| formula | case | functional | remark | result |
|---|---|---|---|---|
| Si(nPr)Cl3 adsorbed on amorphous HfO2 with 6.7 OH per nm² | coverage 0.84 per nm², intact | r2SCAN+rVV10 | one small patch, and a learned potential made the glass; at best metastable, as a reacted form is lower in r2SCAN+rVV10 | net atoms-in-molecules (Bader) charge on the adsorbate -0.01 e; adsorbate-induced shift of the vacuum level -0.01 eV |
| reaction RhCl(PF3)2(g) + 2 O3(g) → Rh(s) + 2 POF3(g) + 1/2 Cl2(g) + 2 O2(g) | - | CCSD(T) with measured sublimation enthalpies | - | reaction enthalpy at 298 K -8.56 eV |
| copper | migration of the Ru(Cu)–V(Cu) pair, path: the lowest for long-range travel | GGA-PBEsol | a rival form or path lies close; this method missed its lab check | pressure derivative of the migration barrier, dE_m/dP 0.1 Å^3; rate of change of the diffusion barrier with equibiaxial tensile strain in the (111) plane, lowest value over orientations -32 meV/%; highest slope of migration energy vs. tensile biaxial strain in the (111) plane among hop orientations 30 meV/%; lower limit over orientations of the slope of hopping barrier versus tensile strain, uniaxial loading along [100] -75 meV/%; maximum strain derivative of the migration barrier over orientations, uniaxial stress along [100] (tensile strain positive) 37 meV/% |
| Σ11 (441)/(-2-25)[1-10] asymmetric tilt grain boundary in fcc Al | - | LAK + Landauer transport | the same calculation in r2SCAN missed its lab check; a lower structure may exist | RA 0.436 fΩ m²; R̄ (incident from (441) grain) 36.2 %; R̄ (incident from (-2-25) grain) 38.7 %; Landauer conductance per unit area 0.8580 ×10¹⁵ S/m² |